Simulation summary

Compound, Space group, System, Method, Remark, Result
tetragonal YZr2Ni9, P4/mmm, "neutral vacant Y site, 48 atoms per supercell", LDA (VWN), doubtful, density of electronic states g(E) within roughly 0.4 eV on either side of the Fermi level 0.885 states/eV per atom
MnFeIrAl, R3m, "Cu substituting for Ir, 1 in 8", DFT-PBEsol, doubtful, density of electronic states g(E) within roughly 0.4 eV on either side of the Fermi level 0.694 states/eV per atom; degree of spin polarisation around EF 1.92 %; total spin moment per cell 1.432 Bohr magnetons; highest spin moment of any atom 2.818 Bohr magnetons